When an O atom (neighbours Zn at 1.98 Å (which has 5 O), In at 2.04 Å (5 O), In at 2.14 Å (5 O)) in InGaZnO4 with an amorphous structure (pristine structure from quench run 1, 1 eV line broadening, absolute energy scale set by the measured peak of ZnO) is calculated with r2SCAN with half a core hole (remark: such values missed their lab check; a learned potential made the glass), the onset of the O K-edge absorption (where the cross-section reaches 0.25 Mb) is 530.83 eV, the centroid of the O K-edge absorption (over 528 to 548 eV) is 538.48 eV, the peak energy of the O K-edge absorption (1st of 2 peaks) is 532.4 eV and the peak energy of the O K-edge absorption (2nd of 2 peaks) is 538.0 eV.